DFT results

Within r2SCAN meta-GGA, the (31-2) surface of Sm4TaN5 [C2/m] is found to have a surface energy of 0.95 J/m².
Within r2SCAN+U, RhIr2V3O12 [Imm2] is found to have a net magnetic moment of 0.00 μB per atom.
Within r2SCAN meta-GGA, WN2 [P-6m2] is found to have a bulk modulus of 376 GPa.
The (10-10) surface of LiSrPO4 [P31c] was studied in r2SCAN meta-GGA, where its surface energy equals 1.56 J/m².